Calculated properties

GaIn₅P₄As₂ (P3m1, #156), neutral As-on-P antisite defect (site 1 of 4), 36-site supercell; r2SCAN0; theoretical largest energy gap near the Fermi level 1.859 eV; theoretical energy of the lowest unoccupied state relative to the highest occupied state 1.859 eV
Cu3Al4 (R-3m), (11-20) surface, 7.0 Å film; PET-OMat-S (machine-learned potential); surface energy γ 1.15 J/m²
KLi3Ta4O12 (Im-3), N substituting for O, 1 in 24; SevenNet-l3i5+D3(BJ) (machine-learned potential); substitution energy E_sub 5.29 eV
ReGe₅N₆O₃ (P1, #1), pair in the close arrangement; r2SCAN+rVV10 (remark: doubtful); theoretical largest energy gap near the Fermi level 0.866 eV
Sr2Pd4GeAs3 (C222); optB88-vdW; N(E) within ~0.4 eV of EF 0.527 states/eV per atom
Ti₂Hf₃Se₉Te (P3m1, #156), neutral Se-site vacancy (site 1 of 9), 45-site supercell; r2SCAN+D3(BJ); N(E) within ~0.4 eV of EF 0.355 states/eV per atom
Sn₃CuBa(100) slab (I4mm, #107), 9.8 Å thick film; HSE12; E_vac − EF 3.68 eV
Ni₄PdLa (Cmmm, #65), neutral Ni-site vacancy (11-fold site), 36-site supercell; DFT (PBEsol); N(E) within ~0.4 eV of EF 1.226 states/eV per atom; spin polarisation in the vicinity of the Fermi level -19.66 %; net spin magnetization integrated over the cell 4.928 μB; max. atomic spin moment ms 0.265 μB
HfSrP₂ (R3m, #160); hybrid DFT (HSE06); theoretical band gap Eg 0.00 eV
NbAlC (P4/nmm), neutral C vacancy, 48-atom cell, from the pure elements; hybrid DFT (HSE06) (remark: doubtful: it includes the strain energy of another functional's geometry); E_f 0.23 eV
W₃P (I-42m, #121); r2SCAN+SOC; N(E) within ~0.4 eV of EF 0.576 states/eV per atom
pyrite-type MgTe2 (Pa-3), (110) surface, 7.4 Å film; DFT (PBEsol); conduction band minimum below the vacuum level 3.85 eV
AlGaSc (P-6m2, #187); SOGGA; N(E) within ~0.4 eV of EF 0.359 states/eV per atom
MoTaN (P4/nmm, #129), substitutional Sb impurity at the Mo site, 1 out of 8; r2SCAN-L (remark: doubtful: it includes the strain energy of another functional's geometry); substitution energy E_sub 2.86 eV
CuAu-type IrNb, substitutional Li impurity at the Nb site, 1 out of 16; DFT (r2SCAN); substitution energy E_sub 1.09 eV
Cu₅Mg(100) slab (C2/m, #12), 15.5 Å thick film; hybrid DFT (HSE06) (remark: doubtful: it includes the strain energy of another functional's geometry); surface energy γ 1.50 J/m²
Co₃Rh (P6₃/mmc, #194), neutral H interstitial, 24-site supercell, μ_Co at the Co-rich limit; hybrid DFT (HSE06) (remark: doubtful: it includes the strain energy of another functional's geometry); E_f -0.42 eV
Hf5MnSb2 (C2/c), neutral Mn-on-Sb antisite, 32-atom cell; DFT (PBEsol); average displacement of first-nearest-neighbor atoms away from the defect site -0.156 Å; largest displacement magnitude among host-lattice atoms 0.359 Å
Li₃Pt₃Ca₂Sr₄ (P1, #1); DFT (r2SCAN); atomic volume 31.1 Å³ per atom
Zr₂Sc₂N₃(001) slab (C2/m, #12), 5.4 Å thick film; HISS+SOC; N(E) within ~0.2 eV of EF 0.483 states/eV per atom
AlAu₈Pd₂ (P-1, #2), neutral Au-site vacancy (site 1 of 4), 33-site supercell; HISS; N(E) within ~0.4 eV of EF 0.266 states/eV per atom
Al₈Pt₄IrCo (C2/m, #12); hybrid DFT (HSE06); E_form -1.06 eV/atom
AlGa₃N₂P₂(11-20) slab (R3m, #160), 5.3 Å thick film; DFT (PBEsol); surface energy γ 0.82 J/m²
In₂Au₄Sb(11-20) slab (R-3m, #166), 3.6 Å thick film; HSE12; theoretical band gap Eg 0.00 eV